Simulation summary

r2SCAN+rVV10 predicts that the etch step (*O)3SiF + H(g) → (*O)2SiF• + *OH (H• breaking the Si-O back bond, from the O side) on α-cristobalite SiO2(101) surface with a coverage of 4.9 F/nm² (1.63 nm² surface cell) has a O-H distance at the transition state (a bond that the reaction forms) of 1.22 Å, a scissile Si–O bond length in the transition structure of 1.98 angstrom and a lower bound on the magnitude of the TS imaginary frequency of 922 cm⁻¹.

r2SCAN+rVV10 predicts that the etch step *OH + *OH → *O + H2O(g) (H2O forming from OH and a neighbouring OH; once the site has reacted with 2 HCl) on pristine (111) facet of bixbyite-phase In2O3 (1.78 nm² surface cell) has a O-H distance at the transition state (a bond that the reaction forms) of 1.10 Å, a scissile O–H bond length in the transition structure of 1.43 angstrom, a O-In distance at the transition state (a bond that the reaction breaks, shortest of 3) of 2.37 Å, a O-In distance at the transition state (a bond that the reaction breaks, longest of 3) of 3.81 Å and a lower bound on the magnitude of the TS imaginary frequency of 313 cm⁻¹.